First-principles data

compound	space group	experiment	method	optical dielectric constant calculated with r2SCAN
Cu2Ba2O3	C2/m, No. 12	-	r2SCAN	4.21
Tl3NbSe4	I-43m	-	r2SCAN	7.67
zinc-blende MgSe	F-43m, No. 216	MgSe (rock-salt, Fm-3m): electronic permittivity = 5.95	r2SCAN	4.24
AlNaP2S6	Fdd2, No. 43	-	r2SCAN	4.25
α-VNaO3	C2/c, No. 15	-	r2SCAN	3.17
Ag2ZnSiS4	Pc	-	r2SCAN	5.85
MoYB4	Pbam, No. 55	-	r2SCAN	30.20
InYS3	P21/m, No. 11	-	r2SCAN	5.26